Within MACE-MPA-0 (machine-learned potential), rhombohedral Lu$_{4}$Pt$_{2}$CoNiSb$_{4}$ [#160] (remark: doubtful: the cell and its end members may not have kept one structure) is found to have an energy of mixing from Lu2PtNiSb2 and Lu2PtCoSb2 in the R3m structure of -3.178 meV/atom.